With HSE06 hybrid DFT, we obtain for Li$_2$MoS$_4$ (space group Fd$\bar{3}$m) a calculated electronic band gap of 1.6 eV. In the lab, CdS (F-43m) shows a band gap of 2.4 eV (zincblende, 300 K, direct). Calculations on zinc-blende cadmium sulfide (space group F$\bar{4}$3m) with GW (G0W0 from PBE) yield a calculated electronic band gap of 2.0 eV. With HSE06 hybrid DFT, we obtain for CsFeI$_3$ (space group P6$_3$/mmc) (ISPIN = 1) a calculated electronic band gap of 3.3 eV. Calculations on Ag$_4$Au$_5$Pd (space group P2/m) with r2SCAN meta-GGA yield a calculated electronic band gap of 0.0 eV. Calculations on Cd$_3$OSi (space group Imma) (in the Ca$_3$SiO lattice) with HSE06 hybrid DFT yield a calculated electronic band gap of 0.0 eV. With GGA-PBEsol, we obtain for YAgAl (space group P-6m2) a calculated electronic band gap of 0.0 eV. With HISS, we obtain for Br$_4$HgLi$_2$ (space group Ama2) a calculated electronic band gap of 3.6 eV. Calculations on zinc selenate (space group I4$_1$/a) (-0.75% uniaxial deformation along [100]) with HSE06+D3(BJ) yield a calculated electronic band gap of 4.2 eV. With r2SCAN meta-GGA, we obtain for tricobalt carbide (space group R$\bar{3}$c) a calculated electronic band gap of 0.0 eV. With TASK, we obtain for NiW$_7$ (space group Im$\bar{3}$m) a calculated electronic band gap of 0.0 eV. With HSE06 hybrid DFT, we obtain for NaSbSn (space group P6$_3$mc) a calculated electronic band gap of 0.2 eV. With GFN1-xTB (tight binding), we obtain for ordered W$_{0.25}$Mo$_{0.75}$Se$_2$ (space group P$\bar{6}$m2) (biaxially strained by -2% in the (0001) plane) (remark: doubtful: it relaxed to a cell whose proportions differ from the given one's by over 8%) a calculated electronic band gap of 1.0 eV. With DFT-LDA, we obtain for B$_2$InN$_3$ (space group P6$_3$/m) (at 2 gigapascals) a calculated electronic band gap of 1.6 eV. Calculations on Br$_4$NbOTl (space group C2) (biaxially strained by +1.6% in the (010) plane) with SCAN yield a calculated electronic band gap of 1.4 eV. With r2SCAN meta-GGA, we obtain for AlAs$_3$Ga$_2$ (space group Cm) a calculated electronic band gap of 1.1 eV. With GGA-PBEsol, we obtain for Al$_2$CuFe$_2$Ga (space group I4/mmm) a calculated electronic band gap of 0.0 eV. With TM, we obtain for MgMn$_2$Ti (space group P4/mmm) (remark: doubtful) a calculated electronic band gap of 0.0 eV. Calculations on α′-Ag3In (space group Pm-3m) (+3.6% uniaxial strain along [111], other dimensions held) with DFT-LDA yield a calculated electronic band gap of 0.0 eV. Calculations on CaO$_4$Ti$_2$ (space group Cmcm) (+4.5% shear deformation between [100] and [001]) with GFN1-xTB (tight binding) yield a calculated electronic band gap of 0.0 eV. Calculations on Ta2Hf5 (space group C2/m) (on the lattice of Ta2Nb5) with GGA-PBEsol yield a calculated electronic band gap of 0.0 eV. Calculations on C17H15NO4 (space group P1) with rVV10 (remark: doubtful: the cell isn't fully relaxed) yield a calculated electronic band gap of 2.2 eV. Calculations on CuPdPtRu (space group F$\bar{4}$3m) with SCAN+rVV10 yield a calculated electronic band gap of 0.0 eV. With r2SCAN meta-GGA, we obtain for O$_6$VY$_3$ (space group R3) (remark: doubtful: the run may have ended in a false, metastable or unconverged electronic or spin state) a calculated electronic band gap of 0.0 eV. In the lab, unstrained GeO2 (rutile, P42/mnm) shows a band gap of 4.68 eV. Calculations on alpha-cristobalite germanium dioxide (-2.4% uniaxial deformation along [110]) with GW (G0W0 from PBEsol) yield a calculated electronic band gap of 6.0 eV. Calculations on HfTe$_6$TiV (space group P3m1) (biaxially strained by +0.8% in the (0001) plane) with PBEsol+DMFT yield a calculated electronic band gap of 0.0 eV. With DFT-LDA, we obtain for AuCoMgTa (space group P4mm) a calculated electronic band gap of 0.0 eV. Calculations on B$_2$O$_9$S$_2$ (space group C2) with DFT-LDA yield a calculated electronic band gap of 7.2 eV. Calculations on C14H24N2NiO15P4 (space group C2/c) with M08-SO yield a calculated electronic band gap of 6.6 eV. Calculations on HgKPS$_4$ (space group I$\bar{4}$) with r2SCANh yield a calculated electronic band gap of 3.1 eV. With mBJ, we obtain for ordered In$_{0.2}$Ga$_{0.8}$P$_{0.2}$Sb$_{0.8}$ (space group I$\bar{4}$) (in the InAl$_4$PSb$_4$ lattice) a calculated electronic band gap of 0.9 eV. Calculations on ordered CdW$_{0.5}$Mo$_{0.5}$N$_2$ (space group P$\bar{6}$m2) with GGA-PBEsol yield a calculated electronic band gap of 0.0 eV. Calculations on C$_4$H$_{12}$I$_4$N$_2$ (space group P$\bar{1}$) with HISS yield a calculated electronic band gap of 3.2 eV.